gas-phase reaction Si(CH3)3(N(CH3)2) → SiH(CH3)3 + CH3NCH2 / RPBE//PBE0-D3(BJ) (remark: the same calculation in ωB97M-V missed its lab check on main-group barriers) / activation enthalpy at 298 K (one step) 307.3 kJ/mol
gas-phase reaction AlMe2(NHEt) → AlHMe2 + HN=CHMe / CCSD(T)//PBE0-D3(BJ) (remark: not checked against measurements; the saddle lies below the separated products) / activation enthalpy at 298 K (one step) 150.1 kJ/mol
gas-phase reaction ZnCl(NHiPr) → ZnCl(NH2) + propene / ωB97M(2)//PBE0-D3(BJ) (remark: not checked against measurements) / activation enthalpy at 298 K (one step) 278.1 kJ/mol
the gas-phase oxygen transfer Ru(PhEt) + N2O → RuO(PhEt) + N2, PhEt: ethylbenzene / PBE0-D3(BJ)//ωB97X-D3(BJ) (ωB97X-V for some structures) (remark: the same calculation in ωB97M-V missed its lab check on activation energies; a lower saddle may exist) / activation enthalpy at 298 K (from separated reactants, singlet path) -23.4 kJ/mol
gas-phase reaction InBr3 + HF → InFBr2 + HBr / r2SCAN-D4//ωB97M-V (remark: not checked against measurements; the saddle lies below the separated products; a lower saddle may have been missed; the barrier from the reactants' complex may be much higher) / activation enthalpy at 298 K (one step, from separated reactants) 13.6 kJ/mol
the gas-phase reaction SnMe3(iBu) → SnHMe3 + Me2C=CH2 / CCSD(T)//PBE0-D3(BJ) (remark: not checked against measurements) / activation enthalpy at 298 K (one step) 299.3 kJ/mol
WCl$_4$ + CH$_3$Cl abstraction channel of the gas-phase WCl$_5$ + CH$_3$ reaction / CCSD(T)//ωB97X-D3(BJ) (remark: the same calculation in ωB97M-V missed its lab check on activation energies; strong spin-orbit coupling is left out; its basis overbinds saddles with such heavy atoms, so the barrier is probably too low) / activation enthalpy at 298 K (from separated reactants, triplet path) 15.3 kJ/mol
gas-phase reaction Ta(NtBu)(OtBu)3 → Ta(NtBu)(OH)(OtBu)2 + Me2C=CH2 / PBE0-D3(BJ) (remark: not checked against measurements) / activation enthalpy at 298 K (one step) 231.0 kJ/mol / activation entropy at 298 K and 1 bar (one step) 26 J/(mol K)
gas-phase reaction AlHMe2 + H2O → AlMe2(OH) + H2 / ωB97M-V//PBE0-D3(BJ) (remark: not checked against measurements; the reactants first form a complex; the barrier from the reactants' complex may be much higher) / activation enthalpy at 298 K (one step, from separated reactants) -24.8 kJ/mol / Gibbs energy of activation at 298 K and 1 bar (one step, from separated reactants) 20 kJ/mol / Gibbs energy of activation at 500 K and 1 bar (one step, from separated reactants) 50 kJ/mol / Gibbs energy of activation at 700 K and 1 bar (one step, from separated reactants) 79 kJ/mol
gas-phase reaction S(NEt2)2 → S(NHEt)(NEt2) + C2H4 / r2SCAN-D4//PBE0-D3(BJ) (remark: not checked against measurements) / activation enthalpy at 298 K (one step) 259.9 kJ/mol
gas-phase reaction SiH(CH$_3$)$_3$ + N$_2$H$_4$ → SiH(CH$_3$)$_2$(NHNH$_2$) + CH$_4$ / ωB97M-V//ωB97X-D3(BJ) (remark: this method missed its lab check on activation energies) / activation enthalpy at 298 K (from separated reactants, singlet path) 192.1 kJ/mol
the gas-phase reaction HfCl3(O2CH) → HfHCl3 + CO2 / CCSD(T)//PBE0-D3(BJ) (remark: not checked against measurements) / activation enthalpy at 298 K (one step) 185.2 kJ/mol
gas-phase abstraction reaction of RhCl(PF₃)₂ with CH₃ to give Rh(PF₃)₂ and CH₃Cl / r2SCAN-D4//ωB97X-D3(BJ) (remark: the same calculation in ωB97M-V missed its lab check on activation energies; the saddle lies below the separated products) / activation enthalpy at 298 K (from separated reactants, doublet path) 22.6 kJ/mol
gas-phase reaction TeH(OH) → Te + H2O / ωB97M-V//PBE0-D3(BJ) (remark: not checked against measurements; the products need a change of spin) / activation enthalpy at 298 K (one step) 172.5 kJ/mol / Gibbs energy of activation at 298 K and 1 bar (one step) 174 kJ/mol / Gibbs energy of activation at 500 K and 1 bar (one step) 175 kJ/mol / Gibbs energy of activation at 700 K and 1 bar (one step) 176 kJ/mol
the gas-phase reaction CH3CH2I → C2H4 + HI / rev-vdW-DF2//PBE0-D3(BJ) (remark: the same calculation in ωB97M-V missed its lab check on main-group barriers) / activation enthalpy at 298 K (one step) 186.6 kJ/mol
gas-phase reaction ZnCl(O2CH) → ZnHCl + CO2 / ωB97M-V//PBE0-D3(BJ) in PySCF (remark: not checked against measurements) / activation enthalpy at 298 K (one step) 150.9 kJ/mol
vapor-phase SiH$_2$Cl$_2$ addition to WOF$_4$ producing W(SiH$_2$ClO)ClF$_4$ / CCSD(T)//ωB97X-D3(BJ) (remark: not checked against measurements; its basis overbinds saddles with such heavy atoms, so the barrier is probably too low) / activation enthalpy at 298 K (from separated reactants, singlet path) 88.4 kJ/mol
the gas-phase reaction TiI4 + HF → TiFI3 + HI / CCSD(T)//PBE0-D3(BJ) (remark: not checked against measurements; the barrier from the reactants' complex may be much higher) / activation enthalpy at 298 K (one step, from separated reactants) 46.0 kJ/mol
gas-phase ligand exchange Al(CH3CH(CH3)O)(CH3)2 + SiH2Cl2 → Al(CH3CH(CH3)O)(CH3)Cl + SiH2ClCH3 / PBE0-D3(BJ)//ωB97X-D3(BJ) (remark: not checked against measurements) / activation enthalpy at 298 K (from separated reactants, singlet path) 55.4 kJ/mol
gas-phase reaction SbH2(iPr) → SbH + C3H8 / ωB97M(2)//PBE0-D3(BJ) (remark: not checked against measurements; the products need a change of spin) / activation enthalpy at 298 K (one step) 173.6 kJ/mol
gas-phase reaction Ga(NEtMe)3 + H2S → Ga(NEtMe)2(SH) + HNEtMe / ωB97M(2)//PBE0-D3(BJ) (remark: not checked against measurements; the reactants first form a complex; the barrier from the reactants' complex may be much higher) / activation enthalpy at 298 K (one step, from separated reactants) -4.3 kJ/mol
gas-phase reaction BH3 → BH + H2 / rev-vdW-DF2//ωB97M-V (remark: the same calculation in ωB97M-V missed its lab check on main-group barriers; the saddle lies below the separated products) / activation enthalpy at 298 K (one step) 345.2 kJ/mol
gas-phase reaction TiCl3(O2CH) → TiHCl3 + CO2 / ωB97M(2)//PBE0-D3(BJ) (remark: not checked against measurements) / activation enthalpy at 298 K (one step) 153.0 kJ/mol
gas-phase reaction Si(CH3)2(N(CH3)2)2 + SiF(OH)(OSiH3)2 → Si(CH3)2(N(CH3)2)(OSiF(OSiH3)2) + HN(CH3)2, second reactant: a molecular model of a silanol beside a fluoride; surface modeled: silica / r2SCAN-D4//ωB97X-D3(BJ) (remark: not checked against measurements; part of the path wasn't followed, so the barrier may be higher) / activation enthalpy at 298 K (from separated reactants, singlet path) 15.5 kJ/mol